Calculated properties

According to PBE+D3(BJ), MoW2NbS8 in #25 (+2% (010) biaxial strain) has a volume of 18.3 Å³ per atom.

According to SevenNet-0 (machine-learned potential), InBNP in #156 has an elastic constant C44 of 22.91 GPa, a Poisson's ratio (Hill average) of 0.358, a longitudinal speed of sound in a polycrystal of 5.183 km/s, a transverse speed of sound in a polycrystal of 2.438 km/s and an elastic Debye temperature of 338.6 K.

At the DFT (r2SCAN) level, SnCo3Nb3GeSi2 in #6 shows a density of states within about 0.2 eV of the Fermi level of 0.765 states/eV per atom.

At the optB88-vdW level, sodium lanthanum titanate in #121 (at a pressure of 8 GPa) (remark: doubtful) shows an electron effective mass of 0.68 electron masses.

At the DFT-PBE level, MnYSe3 in #194 shows a formation energy of -1.08 eV per atom.

According to DFT-PBEsol, aluminum arsenide (-0.5% (001) biaxial strain) has a hole mass (harmonic mean over directions) of 0.220 m_e, an energy relative to the unstrained cell of 0.388 meV/atom and a mean in-plane stress, positive in tension of -0.533 GPa.

At the HSE03 level, InYN2 in #166 shows a calculated band gap of 2.60 eV.

According to DFT-PBEsol, HfTa2C3 in P21/m has a density of states within about 0.4 eV of the Fermi level of 0.273 states/eV per atom and an energy relative to the P2/m order of -9.332 meV/atom.

According to BLYP, NbTa2C3 in #46 (fixed Ta2NbN3 cell) has a calculated band gap of 0.00 eV.

At the DFT-PBE level, Tm2Co3Si5 in Ibam shows a formation energy of -0.77 eV per atom.

According to DFT (r2SCAN), PbNi4O8 in #166 has a largest spin moment on one atom of 1.390 μB.

At the DFT-PBE level, BiGa3Al2N6 in P3m1 (on the lattice of InGa3Al2N6) (remark: doubtful: the gap is so narrow that the bands may be crossed or inverted) shows a calculated smallest direct gap of 0.356 eV.

At the MACE-MPA-0 (machine-learned potential) level, Pb2SeTe in P4mm shows a lowest optical phonon at the zone centre (negative if imaginary) of -40.36 cm⁻¹.

At the MACE-MPA-0 (machine-learned potential) level, Ta2Si3C5 in #156 (uniaxial [0001] strain of +0.75%) shows an energy relative to the unstrained cell of 0.606 meV/atom and a uniaxial stress, positive in tension of 2.187 GPa.

According to DFT-PBEsol, Rh2CoPtAl4 in Cmmm has a magnetic moment of 0.03 μB per atom.

At the DFT (r2SCAN) level, Mg3Cd2Se2Te3 in #8 shows a formation energy of -0.97 eV per atom.

At the PET-OMat-S (machine-learned potential) level, Sn2Ni3Pt3 in #115 shows a shear modulus (Hill average) of 59.00 GPa, a Young's modulus (Hill average) of 159.4 GPa, an elastic constant C11 of 237.0 GPa, an elastic constant C12 of 154.1 GPa, an elastic constant C13 of 142.8 GPa and an elastic constant C33 of 252.6 GPa.

At the DFT-PBEsol level, NaNO2 in Imm2 (-3.6% biaxial strain in the (100) plane, other dimensions held) shows a mean distance to the nearest neighbour of 1.549 Å, a shortest distance from O to its first shell of neighbours of 1.265 Å and a longest distance from O to its first shell of neighbours of 1.265 Å.

At the DFT-PBE level, WTi in #221 (uniaxial [111] strain of +2.4%) shows a volume of 16.2 Å³ per atom.

According to B3LYP, silicon in #12 has a calculated smallest direct gap of 1.776 eV. Measurements on Si (phase not stated) find a smallest direct gap of 3.4 eV (4.2 K, at Γ point).

At the rev-vdW-DF2 level, Janus SnSSe in #156 shows a bulk modulus of 33 GPa.

At the CHGNet 0.3.0 (machine-learned potential) level, MoIn2O6 in #136 shows a volume of 12.8 Å³ per atom.

At the DFT-PBEsol level, SnTi2O6 in #21 shows a density of 2.740 g/cm³, a mean distance to the nearest neighbour of 1.818 Å, a lattice constant a of 5.742 Å, a lattice constant b of 10.24 Å, a lattice constant c of 6.396 Å and a mean distance from the Ti site to its 4 nearest neighbours of 1.805 Å.

At the PET-OMat-S (machine-learned potential) level, Si2C in Fd-3m shows a shear modulus (Hill average) of 67.65 GPa, a Young's modulus (Hill average) of 166.0 GPa, an elastic constant C11 of 193.9 GPa, an elastic constant C12 of 54.96 GPa and an elastic constant C44 of 66.47 GPa.

According to PET-OMAD-S (machine-learned potential), TiHfGe2Si2 in #22 (remark: without LO-TO splitting) has a highest zone-center phonon of 328 cm⁻¹.

At the SevenNet-l3i5 (machine-learned potential) level, Cd4SSeTe2 in #156 (P3m1 configuration, 30% heteroatomic pairs) shows an elastic constant C44 of 11.25 GPa, a highest zone-centre vibration of the computed cell of 254.3 cm⁻¹, an energy relative to the P3m1 order with 20% unlike pairs of 0.822 meV/atom, a Poisson's ratio (Hill average) of 0.355, a longitudinal speed of sound in a polycrystal of 3.224 km/s and a transverse speed of sound in a polycrystal of 1.528 km/s.

At the AM05 level, VTi2HfN4 in #10 (fixed HfTi2NbN4 cell) shows a magnetic moment of 0.09 μB per atom.

At the PET-OMat-S (machine-learned potential) level, Pt5Ni3Ge2Si6 in Pm (-1.2% uniaxial strain along [100]) shows an energy relative to the unstrained cell of 0.733 meV/atom and a uniaxial stress, positive in tension of -1.370 GPa.

According to r2SCAN+D3(BJ), CeOSe in #216 (remark: without LO-TO splitting) has a highest zone-center phonon of 231 cm⁻¹.

At the DFT-PBE level, Zn6S3Se2Te in #123 shows a density of 5.649 g/cm³, a mean distance to the nearest neighbour of 2.586 Å, a lattice constant a of 3.769 Å, a lattice constant c of 16.02 Å and a mean distance from the Zn site to its 6 nearest neighbours of 2.667 Å.

At the DFT (r2SCAN) level, AlIn2P2As in #119 shows a hole mass (harmonic mean over directions) of 0.212 m_e.

According to optB88-vdW, HfZr3Si4 in Pm (+2.4% shear strain between [100] and [010]) has a density of states within about 0.2 eV of the Fermi level of 0.256 states/eV per atom.